Calculated properties

r2SCAN+rVV10//rev-vdW-DF2 gives the elementary step Si₂H₆_ad → 2 SiH₃_ad on Ru(0001) with an O precoverage of 5.9 × 10¹⁴ atoms/cm² (supercell area of 1.02 nm²) (remark: not checked against measurements; an adsorbate has partly split; it may split as it lands) a reaction energy with each species adsorbed separately of -0.10 eV.